First-principles data

According to HSE06 + transition-state theory with r²SCAN prefactors, a-InGaZnO4 (cooled at 3 K/ps) with interstitial H (mean over samples) (remark: a learned potential made the glass; the activation energy is too high, to judge by measurements) has an activation energy of the defect's diffusivity (charge +1, 100 to 400 °C) of 1.23 eV.